DFT results

hcp Co, +1.6% biaxial strain in the (0001) plane / PET-OMat-S (machine-learned potential) / E(ε) − E(0) 6.112 meV atom⁻¹ / direction-averaged in-plane stress σ_ip (positive for tension) 5.569 GPa